Simulation summary

According to r2SCAN, an O atom (bonded to 1 In and 2 Ga; 2.80 Å from the defect) at an O vacancy holding two H (charge +2; as one H on metal and a hydroxyl; the missing O was bonded to 2 Ga and 1 Zn; nearest metals Ga at 1.9 Å, Ga at 1.9 Å, Zn at 2.6 Å, In at 3.6 Å and Ga at 3.8 Å) in amorphous InGaZnO4 of low density (5.24 g/cm³) (remark: not checked against measurements; a learned potential made the glass; without the cell's charged background, about 0.2 eV higher per unit of positive charge; with the core hole its sign may differ) has an O 1s binding energy shift in the initial-state approximation, relative to the O mean in the pristine film of 0.84 eV and an initial-state ΔBE(O 1s) vs. the same atom without the defect of 0.17 eV.